Simulation summary

At the hybrid DFT (HSE06) level, a complex of a substitutional Ta impurity at the Hf site and a substitutional Y impurity at the Hf site in hafnium zirconium oxide (HfZrO4) (No. 7) (polar orthorhombic phase, Hf and Zr in alternate (001) planes, charge +1, spin 1/2, about C1 symmetry) (remark: a lower, rearranged state exists) shows a total net spin on hafnium atoms of -0.03 electrons, a total net spin on oxygen atoms of 1.04 electrons, a total net spin on tantalum atoms of 0.00 electrons, a total net spin on yttrium atoms of 0.00 electrons and a total net spin on zirconium atoms of -0.01 electrons.
At the DD-PBE0 on HSE06 geometries level, a complex of a substitutional Hf impurity at the Zr site and a substitutional N impurity at the O site in monoclinic ZrO2 (charge 0, spin 1/2, on the O site with 3 Zr at a mean 2.09 Å, about C1 symmetry) (remark: this charge is never the stable one) shows a total net spin on hafnium atoms of 0.00 electrons, a total net spin on nitrogen atoms of 0.84 electrons, a total net spin on oxygen atoms of 0.16 electrons and a total net spin on zirconium atoms of 0.00 electrons.
According to DD-PBE0 on HSE06 geometries, a complex of antisite Si on the Hf sublattice and antisite Si on the Hf sublattice in zircon-type HfSiO4 (charge +1, spin 1/2, about C1 symmetry) has a total net spin on hafnium atoms of -0.01 electrons, a total net spin on oxygen atoms of 1.01 electrons and a total net spin on silicon atoms of -0.01 electrons.
At the DD-PBE0 on HSE06 geometries level, a complex of a substitutional W impurity at the Hf site and a substitutional Y impurity at the Hf site in monoclinic HfO2 (charge 0, spin 1/2, about C1 symmetry) shows a total net spin on hafnium atoms of 0.03 electrons, a total net spin on oxygen atoms of 0.22 electrons, a total net spin on tungsten atoms of 0.75 electrons and a total net spin on yttrium atoms of 0.00 electrons.
At the DD-PBE0 on HSE06 geometries level, a complex of a substitutional Hf impurity at the Si site and antisite Si on the N sublattice in β-Si3N4 (charge -2, spin 1/2, on the N site with 3 Si at a mean 1.74 Å, about C1 symmetry) shows a total net spin on hafnium atoms of 0.17 electrons, a total net spin on nitrogen atoms of 0.27 electrons and a total net spin on silicon atoms of 0.56 electrons.